Compound  Space group  System  Functional  Remark  Result
α-alumina  R-3c  substitutional bromine on the oxygen site, net spin 2 μB at charge +3 and 1 μB at charge +2  HISS  one charge is never the lowest (negative U); the spin is unsure; such values missed their lab check  vertical emission energy if radiative (electron capture at charge +3) 6.60 eV; vertical photoionization energy (hole release from charge +3) 2.84 eV
hydrolysis of the Ge–H bond of Ge(OH)3-H in water  -  3 further explicit waters, in pure water, associative path  ωB97M-V/SMD//B3LYP-D4  this method missed its lab check; ωB97M-V's barriers for Ge and SiGe are far above those from measured etch rates  Gibbs energy barrier at 25 °C (largest rise from the reactants or any minimum reached first) 145.4 kJ/mol; log10 of the Eyring rate per bond in s⁻¹ (25 °C, in pure water) -12.7
process Al(Me-amd)(CH3)2_ad → Al(Me-amd)(CH3)_ad + CH3_ad on the Al/Co-terminated CoAl(110) slab  -  Me-amd: N,N'-dimethylacetamidinate  RPBE//rev-vdW-DF2  a bond is so stretched that an adsorbate may be little more than its pieces  activation barrier from the adsorbed reactant 0.23 eV
structurally distorted (100)-oriented cubic TaN with a bare surface  -  F atom (in CF2; bonded to C; one of 2 alike) of reacted CF4 (split into CF2 (on Ta) and 2 × F (on Ta)), coverage 0.65 per nm²  r2SCAN+rVV10  the thin slab distorts; the surface is metastable, as it has a lower form; other products may be lower  bond length F-C 1.32 Å; height above the adsorbate-free surface's top heavy atom 2.5 Å
Ti substituting for Ta in amorphous Ta50N32O18  -  mean over sites  r²SCAN  not checked against measurements; a learned potential made the glass  substitution energy (against bulk Ti and bulk Ta) -1.24 eV
single gas-phase pair of neutral Cu and Nb atoms  -  lowest electronic state found  scalar-relativistic r2SCAN  -  energy of the next electron configuration found above the lowest (1.2 Å apart) 0.89 eV; energy of the next electron configuration found above the lowest (1.3 Å apart) 0.87 eV; energy of the next electron configuration found above the lowest (1.4 Å apart) 0.74 eV; energy of the next electron configuration found above the lowest (1.5 Å apart) 0.58 eV; energy of the next electron configuration found above the lowest (1.6 Å apart) 0.37 eV; energy of the next electron configuration found above the lowest (1.8 Å apart) 0.01 eV
polar orthorhombic (Pca21) ZrO2 with uncompensated vacancies on 1.56% of the O sites  -  stress-free, Zr32O63 cell, uniform polarization reversal with oxygen crossing the cation planes, through Pbcm  r2SCAN+rVV10  not checked against measurements  switching barrier 119.6 meV per formula unit; energy of the reversed state relative to the start, with the dopants left in place 0.1 meV per formula unit; spontaneous polarization (half the charge switched along c) 65.4 μC/cm²
bare Cu(111)  -  reaction [C2H3O2]* + HfCp2Cl2 → Cl* + [C2H3O2]Hf(C5H5)2Cl* (HfCp2Cl2 = dichlorobis(cyclopentadienyl)hafnium) at a full inhibitor layer of acetic acid (bound by AcOH → C2H3O2* + ½ H2; 6.7 per nm²), 1.48 nm² cell, gas at 10 Pa  transition-state theory on rev-vdW-DF2//r2SCAN+rVV10  not checked against measurements; a higher saddle may lie on the way; a surface atom is drawn up, over an unknown barrier; an unconfirmed saddle; the product can fall back, so it assumes a further step that takes 1 s; with estimated vibrations  log10 of the net rate per site in s⁻¹, ignoring competing reactions (150 °C) -22.9; log10 of the net rate per site in s⁻¹, ignoring competing reactions (250 °C) -21.3; log10 of the net rate per site in s⁻¹, ignoring competing reactions (350 °C) -20.2
amorphous WO3 with 4.1 OH per nm² (a model of tungsten's native oxide)  -  MoCl5 adsorbed on a full inhibitor layer of butanethiol (bound by BuSH + OH* → C4H9S* + H2O; 4.1 per nm²), 1.46 nm² cell  transition-state theory on HSE06-D3(BJ)//r2SCAN+rVV10  not checked against measurements; one patch of a glass that a learned potential made; with estimated vibrations  Arrhenius activation energy of molecular desorption (400 °C) 0.66 eV; log10 of the rate constant of molecular desorption in s⁻¹ (250 °C) 10.2; log10 of the rate constant of molecular desorption in s⁻¹ (400 °C) 11.6; log10 of the rate constant of molecular desorption in s⁻¹ (550 °C) 12.5
gaseous SnFBr3  -  name: tribromofluorotin  binary-encounter-Bethe (BEB) theory on Hartree-Fock orbitals with an ωB97M-V threshold  not checked against measurements  total electron-impact ionization cross section at 12 eV 0.0919 Å²; total electron-impact ionization cross section at 15 eV 1.99 Å²; total electron-impact ionization cross section at 20 eV 5.68 Å²; total electron-impact ionization cross section at 30 eV 10.4 Å²; total electron-impact ionization cross section at 50 eV 14.0 Å²; total electron-impact ionization cross section at 70 eV 14.6 Å²
melt-quenched amorphous InGaZnO4 (quench rate 3 K/ps)  -  Ga atom (bonded to 5 O; 2.93 Å from the defect) at an O vacancy holding one H (charge -1; as H on metal; the missing O was bonded to 2 Ga and 1 Zn; nearest metals Ga at 1.6 Å, Zn at 1.7 Å, Ga at 2.1 Å, Ga at 3.1 Å and Zn at 3.5 Å)  LAK on r2SCAN geometries  such values missed their lab check; a learned potential made the glass; it may ionize in a larger cell; metals trap two of the electrons, and in HSE06 such forms are almost never as stable as charge +1  quadrupole coupling C_Q of ⁷¹Ga -19.1 MHz
single gas-phase pair of neutral S and Ti atoms  -  lowest electronic state found, relative to the separate atoms  scalar-relativistic ωB97M-V  not checked against measurements  interaction energy (1.6 Å apart) 0.611 eV; interaction energy (1.8 Å apart) -3.148 eV
VS⁺ + S + 2e⁻ channel in electron ionization of gaseous VS2  -  -  ωB97M-V//ωB97X-D3(BJ)  not checked against measurements; unsure, as CCSD(T) disagrees; spin-contaminated  thermochemical threshold energy at 0 K 11.36 eV
cubic Mo (molybdenum)  Im-3m  free-standing (110) nanofilm (thickness 0.67 nm), 3 atomic layers, with 7.1 N atoms/nm² adsorbed in an ordered layer on the top face, 300 K, current along [001]  PBEsol on rescaled r2SCAN geometries  not checked against measurements  ballistic conductance per width (Fermi level shifted by -0.2 eV) 8.90 G₀/nm; ballistic conductance per width (Fermi level shifted by -0.1 eV) 8.43 G₀/nm; ballistic conductance per width (Fermi level shifted by +0.1 eV) 8.29 G₀/nm; ballistic conductance per width (Fermi level shifted by +0.2 eV) 8.37 G₀/nm
dissociation of PO2Cl into POCl and O in the gas phase  -  -  B2GP-PLYP-D3(BJ)//ωB97X-D3(BJ)  not checked against measurements  bond dissociation energy at 0 K 4.81 eV
GaN in the P63mc structure containing 6.1×10²⁰ beryllium impurities per cubic centimeter on 1.39% of the gallium lattice positions  -  periodic array of neutral dopants, at the undoped r2SCAN lattice, no spin-orbit coupling  TASK on r2SCAN geometries  not checked against measurements  number of free holes per dopant 1
clean TiN (100) facet  -  HfCl4 adsorbed on a full inhibitor layer of trimethoxy(propyl)silane (bound by Si(nPr)(OMe)3 → SiC5H13O2* + CH3O*; 1.7 per nm²), 1.78 nm² cell  r2SCAN+rVV10  its electronic state is in doubt  shortest distance from the molecule's Cl to an inhibitor's H 2.82 Å; height of the precursor's Hf above the undisturbed layer's top heavy atom 2.5 Å; net Bader charge of the adsorbed molecule -0.27 e
methylated amorphous SiO2 with 2.8 × 10¹⁴ Si-CH3/cm² and 1.4 × 10¹⁴ OH/cm² (SiOCH model)  -  reaction O-H* + Hf(NMe2)4 → O-Hf(NMe2)3* + HNMe2 (Hf(NMe2)4 = tetrakis(dimethylamido)hafnium) at a full inhibitor layer of acetic acid (bound by AcOH + OH* → C2H3O2* + H2O; 0.7 per nm²), 1.45 nm² cell, gas at 10 Pa  transition-state theory on rev-vdW-DF2//r2SCAN+rVV10  not checked against measurements; one patch of a glass that a learned potential made; the slab may have a lower form; with estimated vibrations  Arrhenius activation energy of desorption of the gaseous product (250 °C) 0.51 eV; log10 of the rate constant of desorption of the gaseous product in s⁻¹ (250 °C) 12.8
Pbcn HfO2 (001) slab in vacuum (5 cation layers)  -  indexed on a 4.9 × 5.7 × 5.2 Å cell, bare  r2SCAN+rVV10  not checked against measurements  effective coordination number in cation layer 1 (counted from the surface, mean of both faces) 4.6; effective coordination number in cation layer 2 (counted from the surface, mean of both faces) 5.9; effective coordination number in cation layer 3 (counted from the surface, mean of both faces) 5.9
electron-attachment-induced CO loss from gas-phase MoBr2(CO)3 giving MoBr2(CO)2⁻  -  -  r2SCAN-D4//ωB97X-D3(BJ)  not checked against measurements; a ground state's spin is unsure  thermochemical threshold energy at 0 K -1.77 eV
single gas-phase pair of neutral P and Hg atoms  -  lowest electronic state found  scalar-relativistic r2SCAN  -  highest occupied orbital energy (0.6 Å apart) -2.06 eV; highest occupied orbital energy (0.7 Å apart) -3.17 eV; highest occupied orbital energy (0.8 Å apart) -6.99 eV; highest occupied orbital energy (0.9 Å apart) -6.38 eV; highest occupied orbital energy (1 Å apart) -6.05 eV; highest occupied orbital energy (1.1 Å apart) -5.68 eV
amorphous indium gallium oxide with an atomic In:Ga ratio of 1:1  -  O atom (bonded to 2 In and 1 Ga at 1.83 to 2.21 Å), defect-free, quenched sample 3  r2SCAN with semicore states  such values missed their lab check; a learned potential made the glass  quadrupole coupling C_Q of ¹⁷O 4.52 MHz
amorphous In-Ga-Zn oxide (In:Ga:Zn = 1:3:2)  -  Zn atom (bonded to 5 O at 1.96 to 2.42 Å), defect-free, quenched sample 3  LAK on r2SCAN geometries  such values missed their lab check; a learned potential made the glass  quadrupole coupling C_Q of ⁶⁷Zn 19.1 MHz
breaking of the silicon–silicon bond in SiH3-SiH3 (a molecular model of silicon) by the H2F3⁻ ion in water  -  3 further explicit waters, etchant at 1 mol/L, an alternative to the lowest path found, associative path  ωB97M-V/SMD//B3LYP-D4  this method missed its lab check  Gibbs energy barrier at 25 °C (largest rise from the reactants or any minimum reached first) 98.0 kJ/mol